{"formula": "diffusive transport of O in a bulk bcc Ta matrix", "xc": "RPBE", "remark": "the same calculation in r2SCAN missed its lab check", "energy barrier for interstitial O migration [eV]": 0.89}
{"formula": "In-Ga-Zn oxide (amorphous, 3:2:1 metal atomic ratio)", "case": "Ga atom (bonded to 4 O; 3.20 Å from the defect) at interstitial H (charge -1; as a hydroxyl; nearest metals Zn at 2.4 Å, Ga at 2.4 Å, Ga at 2.5 Å, Ga at 2.7 Å and In at 2.9 Å)", "xc": "HSE06 on r2SCAN geometries", "remark": "such values missed their lab check; a learned potential made the glass; metals trap two of the electrons, and in HSE06 such forms are almost never as stable as charge +1; includes a lasting rearrangement of the glass", "C_Q (e²qQ/h) of ⁷¹Ga [MHz]": 11.4}
{"formula": "Ge(110) with a monolayer of H (one on each outermost Ge atom)", "case": "etch step (*Ge)(*GeH)2Ge• + SF4(g) → (*Ge)(*GeH)2GeF + SF3(g) (the dangling bond taking F from SF4), 1.36 nm² cell", "xc": "r2SCAN+rVV10", "change in zero-point energy from the adsorbed reactant to the transition state [eV]": -0.04, "ZPE correction to the transition-state energy relative to the separated reactants [eV]": -0.04, "ZPE(adsorbed reactant state) − ZPE(separated reactants) [eV]": 0}
{"formula": "HCl-treated α-cristobalite SiO₂(101), 4.9 single silanols and 2.5 added HCl per nm²", "case": "one impact of a neutral 50 eV Ar atom, incident along the normal, on a line that passes 1.64 Å from O 0.3 Å below the top and 1.97 Å from H at the top, slab at 0 K", "xc": "r2SCAN molecular dynamics", "remark": "one trajectory, not a mean", "max. Ar depth relative to the highest host atom (positive below, negative above) [Å]": 4.48, "nearest approach of the impinging particle to any hydrogen atom [Å]": 2.11, "nearest approach of the impinging particle to any oxygen atom [Å]": 1.68, "nearest approach of the impinging particle to any silicon atom [Å]": 1.55, "largest kinetic energy acquired by a recoiling Si atom of the target [eV]": 4.67, "largest kinetic energy acquired by a recoiling O atom of the target [eV]": 6.22}
{"formula": "sapphire (Al₂O₃)", "case": "copper-calcium pair (Cuᵢ–Ca_Al), charge 0, atom: Al with 6 O at 1.80 to 2.14 Å and 1 Cu at 2.17 Å, 2.2 Å from the defect", "xc": "PBEsol ΔSCF on r2SCAN geometries", "remark": "such values missed their lab check, which had only other elements", "ΔBE(Al 2p) vs. defect-free bulk [eV]": -0.22}
{"formula": "monoclinic HfO₂", "sg": "P2₁/c", "case": "oxygen-site selenium (Se_O), charge +1, spin 1/2, on the O site with 3 Hf at a mean 2.08 Å, about C1 symmetry, nucleus: Se with 2 O at 2.44 to 2.55 Å and 4 Hf at 2.49 to 2.91 Å, part of the defect and with the most spin", "xc": "DD-PBE0 on HSE06 geometries", "remark": "this charge is never the stable one; the isotropic part lacks core polarization", "⁷⁷Se isotropic hyperfine constant a_iso [MHz]": -6.28, "anisotropic ⁷⁷Se hyperfine coupling constant b (A∥ = a + 2b) [MHz]": 321}
{"formula": "amorphous In-Ga oxide (In:Ga = 3:1)", "case": "O atom (bonded to 3 In; 2.62 Å from the defect) at an O vacancy (charge 0; the missing O was bonded to 2 In and 2 Ga; nearest metals Ga at 1.7 Å, In at 2.3 Å, Ga at 2.4 Å, In at 2.5 Å and Ga at 3.5 Å)", "xc": "LAK on r2SCAN geometries", "remark": "such values missed their lab check; a learned potential made the glass; the structure isn't a minimum in HSE06; it may ionize in a larger cell", "¹⁷O quadrupolar coupling constant C_Q [MHz]": 4.19}
{"formula": "amorphous InZnO_x (In/Zn = 1/1)", "case": "O atom (bonded to 3 In and 2 Zn at 2.06 to 2.31 Å), defect-free, quenched sample 6", "xc": "LAK on r2SCAN geometries", "remark": "such values missed their lab check; a learned potential made the glass", "¹⁷O quadrupolar coupling constant C_Q [MHz]": -0.48}
{"formula": "a-Y₂O₃", "case": "reaction Y-O + NH3 → Y-NH2 + H-O of one molecule with one Y-O bond, at one 2.44 Å bond picked as typical, with the attacked Y bonded to 6 O, and the leaving O to 4 Y at angles of 100°, 106° and 142° to the bond", "xc": "PBE0-D3(BJ) on r2SCAN+rVV10 geometries", "remark": "barely checked against measurements; a learned potential made the glass; other bonds change too; probably about 0.2 eV too low, to judge by coupled cluster on molecules; the search is unsure in glasses with a metal; the attacked bond doesn't fully break; counted from a lower form of the glass", "barrier height ΔE‡ relative to the infinitely separated molecule and glass [eV]": 1.11}
{"formula": "InGaZnO₄ in a low-density amorphous state at 4.75 g/cm³", "case": "O atom (neighbours Zn at 2.03 Å (which has 5 O), In at 2.04 Å (4 O), In at 2.13 Å (5 O); 2.52 Å from the defect) at an O vacancy (charge +2; the missing O was bonded to 3 In; nearest metals In at 2.2 Å, In at 2.3 Å, In at 2.6 Å, Ga at 3.3 Å and Zn at 3.7 Å), 1 eV broadening, energy scale calibrated to ZnO's measured peak", "xc": "r2SCAN with a full core hole", "remark": "not checked against measurements; a learned potential made the glass; includes a lasting rearrangement of the glass", "peak absorption cross section at the oxygen K edge (1st peak out of 6) [Mb]": 0.35, "maximum cross-section σ_max of O K-edge absorption peak 2 of 6 [Mb]": 0.84, "O K-edge XANES peak cross-section (peak 3 of 6) [Mb]": 0.81, "oxygen K-edge X-ray absorption cross section at peak 4 of 6 [Mb]": 0.67, "oxygen K-edge X-ray absorption cross section at peak 5 of 6 [Mb]": 0.51, "oxygen K-edge X-ray absorption cross section at peak 6 of 6 [Mb]": 0.35}
{"formula": "reaction Ti(N(CH3)2)2Cl2(g) + 6 SiHCl3(g) → TiSi2(s) + 3 SiCl4(g) + 2 CH3NCH2(g) + SiCl2(g) + H2(g) + 6 HCl(g)", "xc": "ωB97M(2) with measured sublimation enthalpies and rev-vdW-DF2's formation energy of the solid", "remark": "the same calculation in ωB97M-V missed its lab check", "reaction enthalpy at 298 K [eV]": 8.31}
{"formula": "GaSb (F-43m) with Si on 6.25% of the Sb sites (1.1×10²¹ cm⁻³)", "case": "periodic array of neutral dopants, at the undoped r2SCAN+rVV10 lattice, no spin-orbit coupling", "xc": "LAK on r2SCAN geometries", "remark": "not checked against measurements", "Fermi-surface band velocity as a fraction of the undoped band's, corrected for folding by the dopant superlattice": 0.99, "Fermi-surface spectral weight of the unfolded band [%]": 99, "projection of the band onto Si atoms at the Fermi surface [%]": 2.7, "projection of the pristine host band onto the atom the dopant replaces, at the Fermi surface [%]": 4.7}